Computed values

formula & space group & theory & result & measured \\
\hline
Ga4Al6P2Sb3As5 & C2 & HSE & theoretical density 4.287 g cm⁻³; mean distance to the closest neighbouring atom 2.470 angstrom; cell parameter a 5.775 angstrom; unit-cell edge length b 28.85 angstrom; c-axis lattice parameter 5.777 angstrom; cell angle beta (conventional cell) 90.03 ° & - \\
AgCuCo$_{8}$W$_{2}$Nb$_{4}$ & Fmmm, no. 69 & r²SCAN & theoretical density 10.97 g cm⁻³; mean distance to the closest neighbouring atom 2.552 angstrom; cell parameter a 7.414 angstrom; unit-cell edge length b 7.503 angstrom; c-axis lattice parameter 15.04 angstrom; average distance between Ag and its 12 nearest neighbours 2.727 angstrom & - \\
ordered Cs$_{0.5}$K$_{0.5}$AgF$_{3}$ & I422, no. 97 & GGA-PBEsol & theoretical density 5.013 g cm⁻³; mean distance to the closest neighbouring atom 2.320 angstrom; average distance between Cs and its 12 nearest neighbours 3.086 angstrom; average distance between K and its 12 nearest neighbours 3.086 angstrom & - \\
ordered Cd$_{0.25}$Zn$_{0.375}$Hg$_{0.375}$S$_{0.25}$Te$_{0.75}$ & C2, no. 5 & r²SCAN & theoretical density 6.387 g cm⁻³; mean distance to the closest neighbouring atom 2.573 angstrom; cell parameter a 8.855 angstrom; unit-cell edge length b 12.35 angstrom; c-axis lattice parameter 8.809 angstrom; cell angle beta (conventional cell) 90.08 ° & - \\
ordered CaZn$_{0.5}$Cd$_{0.5}$As$_{0.5}$P$_{0.5}$ & Pm, no. 6 & HSE & theoretical density 4.233 g cm⁻³; mean distance to the closest neighbouring atom 2.710 angstrom; cell parameter a 6.868 angstrom; unit-cell edge length b 4.200 angstrom; c-axis lattice parameter 10.08 angstrom; cell angle beta (conventional cell) 101.1 ° & - \\
Rb2TiBr2Cl4 & I4/mmm & HSE & theoretical density 3.121 g cm⁻³; mean distance to the closest neighbouring atom 2.667 angstrom; cell parameter a 7.299 angstrom; c-axis lattice parameter 10.39 angstrom; mean Br NN distance 2.524 angstrom; mean Cl NN distance 2.331 angstrom & - \\
ordered Bi$_{3}$Sb$_{2}$Se$_{0.5}$S$_{0.5}$ & C2/m, no. 12 & r²SCAN & theoretical density 8.428 g cm⁻³; mean distance to the closest neighbouring atom 3.079 angstrom; cell parameter a 7.724 angstrom; unit-cell edge length b 12.86 angstrom; c-axis lattice parameter 7.749 angstrom; cell angle beta (conventional cell) 108.5 ° & - \\
Bi3SbSe8 & P1 & r²SCAN+D3(BJ) & theoretical density 6.563 g cm⁻³; mean distance to the closest neighbouring atom 2.568 angstrom; cell parameter a 5.979 angstrom; unit-cell edge length b 8.178 angstrom; c-axis lattice parameter 8.492 angstrom; average distance between Sb and its 5 nearest neighbours 2.832 angstrom & - \\
Co$_{6}$W$_{3}$Ta & P1, no. 1 & r²SCAN & theoretical density 14.40 g cm⁻³; mean distance to the closest neighbouring atom 2.365 angstrom; cell parameter a 4.852 angstrom; unit-cell edge length b 4.859 angstrom; c-axis lattice parameter 6.419 angstrom; average distance between Ta and its 8 nearest neighbours 2.579 angstrom & - \\
MoTi$_{2}$P$_{2}$ & P4/mbm, no. 127 & r²SCAN & theoretical density 5.974 g cm⁻³; mean distance to the closest neighbouring atom 2.485 angstrom; cell parameter a 6.395 angstrom; c-axis lattice parameter 3.447 angstrom; average distance between Mo and its 4 nearest neighbours 2.473 angstrom & - \\
ordered Ba$_{0.5}$Sr$_{0.5}$CuGe$_{3}$ & Amm2, no. 38 & r²SCAN & theoretical density 6.357 g cm⁻³; mean distance to the closest neighbouring atom 2.672 angstrom; cell parameter a 6.365 angstrom; unit-cell edge length b 6.403 angstrom; c-axis lattice parameter 10.10 angstrom; average distance between Sr and its 18 nearest neighbours 3.449 angstrom & - \\
δ-YH2 & Fm-3m & GGA-PBEsol & theoretical density 4.414 g cm⁻³; average distance between Y and its 8 nearest neighbours 2.231 angstrom & density 4.293 g/cm³ (X-ray) \\